First-principles data

hexagonal germanium(II) sulfide (P6_3/mmc) was studied in r²SCAN (remark: doubtful: it includes the strain energy of another functional's geometry), where its formation energy from the elements equals -0.04 eV atom⁻¹. Experiment gives GeS (orthorhombic, Pnma) a formation enthalpy of -69 kJ/mol, or -0.358 eV/atom. trigonal SnSi5C4Ge2 (P3m1) was studied in PBEsol, where its formation energy from the elements equals 0.36 eV atom⁻¹. Within PET-OMat-S+D3(BJ) (machine-learned potential), monoclinic NaMg4LaAs4 (P2/m) is found to have a formation energy from the elements of -0.83 eV atom⁻¹. Within PBE, TiHfGe2Si2 (C2) is found to have a formation energy from the elements of -0.44 eV atom⁻¹. orthorhombic Hg2Mn2N (Cmmm) was studied in PET-OMat-S (machine-learned potential), where its formation energy from the elements equals 0.57 eV atom⁻¹. cubic MgAuN (F-43m) was studied in PBE, where its formation energy from the elements equals 0.37 eV atom⁻¹. Within PBE, monoclinic aluminum orthotantalate (P2/c) (remark: doubtful: it includes the strain energy of another functional's geometry) is found to have a formation energy from the elements of -2.97 eV atom⁻¹. Within LAK, VWO5 (Pmn21) (remark: doubtful: it includes the strain energy of another functional's geometry) is found to have a formation energy from the elements of -2.48 eV atom⁻¹. GeSi4C5 (R3m) was studied in SevenNet-l3i5 (machine-learned potential), where its formation energy from the elements equals -0.12 eV atom⁻¹. Within r²SCAN, CaMnSe2 (I41/amd) (remark: doubtful: it includes the strain energy of another functional's geometry) is found to have a formation energy from the elements of -1.59 eV atom⁻¹. Within PBE, rhombohedral BaMn2HfO6 (R3) is found to have a formation energy from the elements of -2.39 eV atom⁻¹. Within PET-MAD-S 1.6 (machine-learned potential), trigonal TiMoS2Se2 (P3m1) (remark: doubtful: it includes the strain energy of another functional's geometry) is found to have a formation energy from the elements of -1.04 eV atom⁻¹. rhombohedral YInAl2O6 (R32) was studied in AM05 (remark: doubtful: it includes the strain energy of another functional's geometry), where its formation energy from the elements equals -2.70 eV atom⁻¹. Within PBEsol, tetragonal HgCdS2 (P4/mmm) is found to have a formation energy from the elements of -0.29 eV atom⁻¹. rhombohedral CuZnFe4O8 (R3m) was studied in PBE+U, where its formation energy from the elements equals -1.58 eV atom⁻¹. Within PW91, tetragonal InGaBi2 (P4/mmm) is found to have a formation energy from the elements of 0.08 eV atom⁻¹. Within SevenNet-0+D3(BJ) (machine-learned potential), LiLa4AgO8 (Cmmm) is found to have a formation energy from the elements of -2.72 eV atom⁻¹. Within PBEsol, antiperovskite Sc3BIn (Pm-3m) is found to have a formation energy from the elements of -0.42 eV atom⁻¹. Within LAK, Ga3Al3P5As (Pmm2) (remark: doubtful: it includes the strain energy of another functional's geometry) is found to have a formation energy from the elements of -0.64 eV atom⁻¹. trigonal Au5Pb2O6 (P-31m) was studied in LDA, where its formation energy from the elements equals -0.47 eV atom⁻¹. PdTe2 (P-3m1) was studied in PBE+D3(BJ), where its formation energy from the elements equals -0.35 eV atom⁻¹. Measurements on PdTe2 (P-3m1) find a formation enthalpy of -75.75 kJ/mol (298.15 K, solution calorimetry). Within SCAN, MgCdSn2O6 (Pmn21) (remark: doubtful: it includes the strain energy of another functional's geometry) is found to have a formation energy from the elements of -1.99 eV atom⁻¹. Within PBEsol, rhombohedral CaHfO2F2 (R3m) (remark: doubtful: it includes the strain energy of another functional's geometry) is found to have a formation energy from the elements of -3.66 eV atom⁻¹. Within r²SCAN, cubic Ge2SnZrO6 (Fm-3m) is found to have a formation energy from the elements of -1.63 eV atom⁻¹.